Calculations on a sheet of β-PbO (space group Pbcm) (2 layers) with PBE+D3(BJ) yield a cleavage energy E_cl of 0.4 J m⁻².
With PBE+D3(BJ), we obtain for a 2D sheet of Bi3SbTe6 (space group Cm, monoclinic) (1-layer-thick film) a cleavage energy E_cl of 0.5 J m⁻².
With LDA, we obtain for a sheet of BiSbS3 (space group C2/m) (2 layers) a cleavage energy E_cl of 0.3 J m⁻².
Calculations on a sheet of BiSbSeTe2 (space group R3m) (2 layers) with PBE+D3(BJ) yield a cleavage energy E_cl of 0.4 J m⁻².
With PBE+D3(BJ), we obtain for a 2D sheet of alpha-SnO (space group P4/nmm, tetragonal) (N = 3 layers) a cleavage energy E_cl of 0.6 J m⁻².
Calculations on a 2D sheet of ReSSe (space group P-3m1, trigonal) (1-layer-thick film) with PBE+D3(BJ) yield a cleavage energy E_cl of 0.6 J m⁻².
With PBE+D3(BJ), we obtain for a sheet of CoSO (space group P3m1) (1 layer) a cleavage energy E_cl of 0.6 J m⁻².
Calculations on a 2D sheet of TaMo3Se8 (space group Cm, monoclinic) (N = 2 layers) with rVV10 yield a cleavage energy E_cl of 0.5 J m⁻².
With PBEsol+D3, we obtain for a 2D sheet of SbGaSe2Te (space group R3m, rhombohedral) (N = 2 layers) (remark: doubtful: it includes the strain energy of another functional's geometry) a cleavage energy E_cl of 0.5 J m⁻².
Calculations on a 2D sheet of Sn3Se2S4 (space group P-1, triclinic) (1-layer-thick film) with PBE+D3(BJ) yield a cleavage energy E_cl of 0.3 J m⁻².
With AIREBO (force field), we obtain for a sheet of C (space group Fmmm) (2 layers) (remark: doubtful: it includes the strain energy of another functional's geometry) a cleavage energy E_cl of 0.3 J m⁻².
Calculations on a 2D sheet of TiS3 (space group P2_1/m, monoclinic) (1-layer-thick film) with rev-vdW-DF2 yield a cleavage energy E_cl of 0.4 J m⁻².
With PBE+D3(BJ), we obtain for a 2D sheet of TaSTe (space group R3m, rhombohedral) (N = 5 layers) a cleavage energy E_cl of 0.6 J m⁻².
Calculations on a 2D sheet of WMoS2Se2 (space group Cm, monoclinic) (N = 2 layers) with PBE+D3(BJ) yield a cleavage energy E_cl of 0.6 J m⁻².
With CHGNet 0.3.0+D3(BJ) (machine-learned potential), we obtain for a 2D sheet of ordered Hf0.5Zr0.5S2 (space group C2/m, monoclinic) (N = 2 layers) a cleavage energy E_cl of 0.4 J m⁻².
Calculations on a sheet of BiSbSTe2 (space group R3m) (1 layer) with PET-OMAD-S+D3(BJ) (machine-learned potential) yield a cleavage energy E_cl of 0.9 J m⁻².
Calculations on a 2D sheet of brucite-type H2MnO2 (N = 3 layers) with rev-vdW-DF2 (remark: not the ground state) yield a cleavage energy E_cl of 0.5 J m⁻².
Calculations on a sheet of ZrSnS4 (space group P2/m) (1 layer) with PET-OMat-S+D3(BJ) (machine-learned potential) yield a cleavage energy E_cl of 0.4 J m⁻².
Calculations on a 2D sheet of CdCl2-type CoCl2 (space group R-3m, rhombohedral) (N = 2 layers) with r²SCAN+rVV10 yield a cleavage energy E_cl of 0.2 J m⁻².
With PET-OMat-S+D3(BJ) (machine-learned potential), we obtain for a 2D sheet of WSSe (space group P-3m1, trigonal) (N = 3 layers) a cleavage energy E_cl of 0.6 J m⁻².
Calculations on a 2D sheet of InSbSTe2 (space group R3m, rhombohedral) (N = 3 layers) with PET-OMat-S+D3(BJ) (machine-learned potential) yield a cleavage energy E_cl of 0.4 J m⁻².
With PET-MAD-S 1.6+D3(BJ) (machine-learned potential), we obtain for a 2D sheet of 6H-CdI2 (space group P-3m1, trigonal) (N = 4 layers) a cleavage energy E_cl of 0.2 J m⁻².
Calculations on a 2D sheet of ScSbSeTe2 (space group R3m, rhombohedral) (N = 3 layers) with PBE+D3(BJ) yield a cleavage energy E_cl of 0.8 J m⁻².
Calculations on a 2D sheet of HfTaSe4 (space group C2/m, monoclinic) (N = 2 layers) with PBE+D3(BJ) yield a cleavage energy E_cl of 0.6 J m⁻².